Simulation summary

SOGGA predicts that a neutral Mn-on-N antisite in Mn6N (space group C2/m) (28-atom cell, Mn-rich) (remark: doubtful: it includes the strain energy of another functional's geometry) has a formation energy E_f of 2.70 eV. DFT (r2SCAN) predicts that the neutral Si vacancy (V_Si) (next to 4 Ge, 1 Mo, 1 Si and 4 W) in WMoGeSi3 (space group #123) (pure-element reservoirs, 48-atom supercell) has a formation energy E_f of 1.92 eV. hybrid DFT (HSE06) gives the neutral Pd vacancy (V_Pd) (site 3 of 4) in Nb2PtPd9 (space group #123) (pure-element reservoirs, 24-atom supercell) (remark: doubtful: it includes the strain energy of another functional's geometry) a formation energy E_f of 2.30 eV. DFT-PBEsol predicts that the neutral Te vacancy (V_Te) (site 4 of 4) in ordered Hg0.25Zn0.75Te (space group #6) (pure-element reservoirs, 32-atom supercell) has a formation energy E_f of 1.58 eV. MACE-MPA-0 (machine-learned potential) predicts that a neutral O vacancy (site 1 of 4) in LiSb3O8 (space group P21/c) (48-atom cell, from the pure elements) has a formation energy E_f of 3.07 eV. DFT (r2SCAN) predicts that the neutral O vacancy (V_O) in K2NaCoN6O12 (space group #202) (pure-element reservoirs, 44-atom supercell) has a formation energy E_f of 2.10 eV. DFT (r2SCAN) gives the neutral Pd vacancy (V_Pd) (site 3 of 4) in Pd9Ag2Sn (space group #123) (pure-element reservoirs, 24-atom supercell) a formation energy E_f of 1.25 eV. DFT (r2SCAN) predicts that a neutral Y-on-Al antisite in Y3PtAl3Si2 (space group P-62m) (27-atom cell, from the pure elements) has a formation energy E_f of 1.45 eV. DFT-PBEsol gives the neutral Al vacancy (V_Al) (site 1 of 2) in InGa3Al2As6 (space group #6) (pure-element reservoirs, 48-atom supercell) a formation energy E_f of 3.60 eV. DFT-PBEsol predicts that neutral O in an interstitial position (O_i) in UWB4 (space group #65) (pure-element reservoirs, 24-atom supercell) has a formation energy E_f of -0.20 eV. hybrid DFT (HSE06) predicts that a neutral Ag self-interstitial (Ag_i) in Ag2CuSnSe4 (space group #82) (pure-element reservoirs, 32-atom supercell) (remark: doubtful: it includes the strain energy of another functional's geometry) has a formation energy E_f of -0.22 eV. DFT (r2SCAN) predicts that neutral antisite Pd on the Sb sublattice (Pd_Sb) (5-fold site) in La2Pd4Sb3As (space group #115) (pure-element reservoirs, 30-atom supercell) has a formation energy E_f of 2.28 eV.